Computed values

In2Mg [I4/mmm] ([110] axis strained uniaxially by +3%) was studied in MACE-MPA-0 (machine-learned potential), where its V/N equals 25 Å³/atom.
Within PET-MAD-S 1.6+D3(BJ) (machine-learned potential), C10H10F6ClN2P [C2/m] is found to have a V/N of 11 Å³/atom.